Computed values

BaSr2AlO4F [I4/mcm], In substituting for Sr, 1 in 8 by optB88-vdW (remark: doubtful: it includes the strain energy of another functional's geometry) → substitution energy E_sub 5.2 eV
Mg3La4Y [P4/mmm, #123], (110) surface plane, 13.6 Å thick film by DFT (PBEsol) → surface energy γ 0.9 J m-2
chalcopyrite CdSiSb2 by DFT (r2SCAN) → elastic stiffness c33 69.80 GPa, elastic stiffness c44 34.92 GPa, Poisson's ratio νH in the Hill approximation 0.284, polycrystalline longitudinal sound velocity 4.047 km/s, vt (polycrystal) 2.224 km/s, Debye temperature from elastic constants 236.5 K
Pt2Zn3Ge2 [P63/mmc, #194] by optB86b-vdW → electronic DOS in a window of about ±0.4 eV centered on the Fermi energy 0.288 states/eV per atom
WMo2Ge3Si3 [Cm, #8], neutral Ge vacancy (next to 3 Mo, 5 Si and 2 W), supercell size: 27 atoms, reference: pure elements by hybrid DFT (HSE06) (remark: doubtful: it includes the strain energy of another functional's geometry) → formation energy 3.1 eV
W3MoS4Te4, Cl substitutional on S (site 2 of 2) in a sheet, 1/12 substitution by DFT (r2SCAN) (remark: doubtful) → workfunction 3.9 eV
Fe15Pd [Pm-3m, #221], neutral antisite Pd on the Fe sublattice (site 1 of 4), calculated in a cell of 32 atoms by DFT (r2SCAN) → electronic DOS in a window of about ±0.4 eV centered on the Fermi energy 0.605 states/eV per atom, spin polarisation in the vicinity of the Fermi level -58.22 %, total spin moment per cell 79.58 μ_B, maximum local spin moment 2.942 μ_B
Pd5Au2Cu [I4/mmm], Pt substituting for Au, 25% Pt by DFT (r2SCAN) → lattice parameter along the a axis 5.505 Å, length of lattice vector c 7.936 Å, average distance from the dopant site to its 12 nearest neighbors 2.756 Å, per-atom volume change ΔV/V0 -1.043 %